Computed values

Calculations on tin-119 Mössbauer spectra of tetragonal CuPdSn4 in I4/mcm, tetragonal with r²SCAN yield a Sn isomer shift δ (vs. CaSnO3 or SnO2) of 2.43 mm/s, an electric quadrupole splitting at the tin nucleus of 0.25 mm/s, an EFG tensor eigenvalue Vzz for Sn of -2.68 ×10²¹ V/m² and a η of the EFG at Sn of 0.93.

Calculations on rhombohedral Bi6O12Te in R-3, rhombohedral with r²SCAN yield a n(Bi 6s) per atom summed over filled states of 1.7, an occupied Bi 6s band centre relative to the VBM of -7.94 eV, a n(Bi 6p) per atom summed over filled states of 1.3, an occupied Bi 6p band centre relative to the VBM of -3.46 eV, a n(Te 5s) per atom summed over filled states of 0.7 and an occupied Te 5s band centre relative to the VBM of -9.60 eV.

Calculations on orthorhombic FeGe3Mn2 in Cmmm, orthorhombic with HSE06 yield a theoretical bandgap energy of 0.00 eV.

With r²SCAN, we obtain for ilmenite AgSbO3 in R-3 (remark: elastically unstable) a ρ_calc of 6.67 g/cm^3.

With r²SCAN, we obtain for orthorhombic LaPd2Y in Amm2, orthorhombic a n(Pd 4d) per atom summed over filled states of 9.3 and a normalized first moment of the occupied Pd 4d projected density of states about EF of -3.41 eV.

Calculations on tetragonal AgGa6Y in P4/mmm, tetragonal with r²SCAN yield an energy width ΔE of the hyperbolic window of 0.00 eV and a mean imaginary part of the interband dielectric function from 800 to 2500 nm of 61.

With r²SCAN, we obtain for NiRh3Pt4 in I4/mmm an EFG tensor eigenvalue Vzz for Ni of -0.51 ×10²¹ V/m², a η of the EFG at Ni of 0.00, an unsigned quadrupole coupling constant (QCC) of Ni of 1.99 MHz and a highest pure quadrupole resonance frequency of nickel of 0.995 MHz.

Calculations on tetragonal Cl4MgSr in I4_1/a, tetragonal with r²SCAN+rVV10 yield a valence-band separation Ev1 − Ev2 of 0.00 eV.

Calculations on LaPtBi in P63mc with r²SCAN+rVV10 yield an interband part of Im ε(ω) at a photon energy of 0.5 eV of 13, an interband part of Im ε(ω) at a photon energy of 0.75 eV of 13, an interband part of Im ε(ω) at a photon energy of 1 eV of 18, an interband part of Im ε(ω) at a photon energy of 1.25 eV of 25, an interband part of Im ε(ω) at a photon energy of 1.5 eV of 26 and an interband part of Im ε(ω) at a photon energy of 2 eV of 27.

With r²SCAN, we obtain for tetragonal Ca2Ga3Rh4Zn in P-4m2, tetragonal a DOS(EF) of 0.32 per eV per atom.

With r²SCAN+rVV10, we obtain for orthorhombic Pr(HPO3)(H2PO2)·2H2O in P2_12_12_1, orthorhombic (remark: 4f levels left out) a hull distance of 43 meV atom⁻¹ and a ρ_calc of 2.83 g/cm^3.

With r²SCAN shifted to the HSE06 gap, we obtain for orthorhombic B2BeC2 in Pmmn, orthorhombic a RI at 589 nm (along a) of 3.56, a refractive index nb at 589 nm of 2.55 and a refractive index along the c axis at 589 nm of 3.48.

Calculations on Mg2Pd4BiSb in R-3m with r²SCAN yield an average volume per atom of 17.8 A^3/atom.

With r²SCAN, we obtain for monoclinic Ga2MgMnPt4 in C2/m, monoclinic a Mn 3d contribution to N(EF) in states per eV per Mn atom of 0.29, a Pt 5d contribution to N(EF) in states per eV per Pt atom of 0.21, a Ga 4s contribution to N(EF) in states per eV per Ga atom of 0.074 and a Ga 4p contribution to N(EF) in states per eV per Ga atom of 0.30.

With r²SCAN, we obtain for Sr2Pd4In3Sb in P-4m2 a (ρλ)_max (worst transport axis) of 49.1 ×10⁻¹⁶ Ω m².

With r²SCAN, we obtain for rhombohedral Cu3Mg2Sc2 in R-3m, rhombohedral a dNN(Mg–Cu) of 2.60 Å and a dNN(Sc–Cu) of 2.63 Å.

With r²SCAN, we obtain for tetragonal F7Mg2Tl3 in I4/mmm, tetragonal a theoretical smallest direct gap of 4.04 eV and a theoretical band gap including spin-orbit coupling of 3.79 eV.

Calculations on monoclinic K3Se6TlU2 in C2/m, monoclinic with r²SCAN+rVV10 yield a μ_0M_s of 0.13 T.

With r²SCAN, we obtain for cubic AlPdRuSc in F-43m, cubic an interband part of Im ε(ω) at a photon energy of 0.5 eV of 82, an interband part of Im ε(ω) at a photon energy of 0.75 eV of 69, an interband part of Im ε(ω) at a photon energy of 1 eV of 49, an interband part of Im ε(ω) at a photon energy of 1.25 eV of 31, an interband part of Im ε(ω) at a photon energy of 1.5 eV of 20 and an interband part of Im ε(ω) at a photon energy of 2 eV of 13.

Calculations on orthorhombic CoCsScTe3 in Cmcm, orthorhombic with r²SCAN+rVV10 yield a theoretical bandgap energy of 0.62 eV.

Calculations on tetragonal Fe7Ir in I4/mmm, tetragonal with r²SCAN yield an energy width ΔE of the hyperbolic window of 0.00 eV and a mean imaginary part of the interband dielectric function from 800 to 2500 nm of 46.

Calculations on tetragonal NbRh2Ti5 in I4/mmm, tetragonal with r²SCAN yield an avg. Bader vol. (Ti) of 11.7 Å3, an avg. Bader vol. (Nb) of 20.6 Å3 and an avg. Bader vol. (Rh) of 23.4 Å3.

With r²SCAN, we obtain for orthorhombic Cu2GaLa2 in Immm, orthorhombic an E_f of -0.34 eV per atom.

Calculations on triclinic Al2Ca6Mg5O36Si11 in P1, triclinic with HSE06 yield a theoretical band gap including spin-orbit coupling of 6.88 eV.

With r²SCAN, we obtain for Ti3Mo3Ge2Si in P-62m an average volume per atom of 15.4 A^3/atom.

Calculations on monoclinic AcPm2Te6Tl3 in C2/m, monoclinic with r²SCAN+rVV10 shifted to the HSE06 gap yield a refractive index nb at 589 nm of 3.40, an index of refraction at 11° to the a-axis for a wavelength of 589 nm of 3.40 and a principal index of refraction at λ = 589 nm with vibration direction 29° from c of 3.42.

Calculations on orthorhombic BaMnSe4Sn2 in Cmcm, orthorhombic with r²SCAN+rVV10 yield a n(Sn 5p) per atom summed over filled states of 1.7, a n(Se 4p) per atom summed over filled states of 4.9 and an occupied Se 4p band centre relative to the VBM of -3.34 eV.

With r²SCAN, we obtain for tetragonal BPtRh2Y in P4/mmm, tetragonal a CIE L* of 80, a CIE a* of -1, a yellowness (b*) of 1 and a chroma (C*ab) of 1.

Calculations on hexagonal Bi2Sc6W in P-62m, hexagonal with r²SCAN yield a n(Sc 3d) per atom summed over filled states of 1.8, a normalized first moment of the occupied Sc 3d projected density of states about EF of -1.47 eV, a n(W 5d) per atom summed over filled states of 5.3, a normalized first moment of the occupied W 5d projected density of states about EF of -1.45 eV, a n(Bi 6s) per atom summed over filled states of 1.7 and a normalized first moment of the occupied Bi 6s projected density of states about EF of -11.45 eV.

With r²SCAN, we obtain for trigonal MgRh3Sc2 in P-3m1, trigonal an interband part of Im ε(ω) at a photon energy of 0.5 eV of 52, an interband part of Im ε(ω) at a photon energy of 0.75 eV of 43, an interband part of Im ε(ω) at a photon energy of 1 eV of 46, an interband part of Im ε(ω) at a photon energy of 1.25 eV of 32, an interband part of Im ε(ω) at a photon energy of 1.5 eV of 20 and an interband part of Im ε(ω) at a photon energy of 2 eV of 13.

With r²SCAN, we obtain for monoclinic FeSn2 in C2/m, monoclinic a mean Bader charge on iron atoms of -0.08 e and a mean Bader charge on tin atoms of 0.04 e.

Calculations on Sr2Pt4GaSb3 in P-4m2 with r²SCAN yield a ρ_calc of 10.3 g/cm^3.